α-cristobalite SiO2(101) with 4.9 single silanols per nm², reaction O-Co(iPr-amd)* + HCOOH → O-Co(O2CH)* + HiPr-amd (co-reactant's ligand exchange; following O-H* + Co(iPr-amd)2 → O-Co(iPr-amd)* + HiPr-amd; the grafted Co is bonded to one O and one OH of the surface; iPr-amd = N,N'-diisopropylacetamidinato), 1.63 nm² cell / ωB97M-V//r²SCAN+rVV10 (remark: not checked against measurements; the reference surface isn't in its lowest form; the reference surface relaxed to a lower form) / adsorption energy before reaction (negative if bound): -0.64 eV / E(separated products) − E(separated reactants): 0.25 eV / reaction energy ΔE, separated reactants → separated products, at the most favorable site found: 0.02 eV / ΔE_rxn from the separated reactants to the adsorbed products, prior to desorption: -1.42 eV / product desorption energy: 1.67 eV